First-principles data

TlBiCuCl6 in C2 by r2SCAN+U+rVV10 -> mean Bader charge on thallium atoms 0.80 e, mean Bader charge on bismuth atoms 1.75 e, mean Bader charge on copper atoms 1.03 e, mean Bader charge on chlorine atoms -0.60 e
La<sub>2</sub>MgZrO<sub>6</sub> in No. 148 by r2SCAN shifted to the HSE06 gap -> long-wavelength refractive index 2.03, electronic contribution to the dielectric constant 4.12, index of refraction at 589 nm 2.07, optical birefringence (λ → ∞) 0.083, double refraction for 589 nm light 0.087, constringence 41
Ba<sub>2</sub>Sr<sub>3</sub>In<sub>5</sub>Sn in No. 187 by r²SCAN -> width of the hyperbolic frequency range 0.00 eV, mean ε2 over 800–2500 nm (interband only, no Drude term) 32
Li<sub>3</sub>Ce<sub>2</sub>PaS<sub>6</sub> in No. 12 by r²SCAN -> absolute local spin moment on Ce including SOC 1.09 μB, absolute local spin moment on Pa including SOC 0.95 μB, total spin magnetic moment with spin-orbit coupling 3.79 μB per formula unit